{"compound": "rock-salt-structured MgO with Mg-site Be substitution (2 in 16 f.u.)", "system": "one quasi-random cell, (001) film at 0% biaxial strain, space group Cm, pseudocubic axes a ≤ b", "method": "LDA", "remark": "the same calculation in r2SCAN+rVV10 missed its lab check; r2SCAN+rVV10 missed a lab check of how strain shifts anatase's soft mode", "fractional soft-mode contribution to ε_ion along b": 0.17, "c-axis soft-mode contribution normalized to the c-axis ionic dielectric constant": 0.14}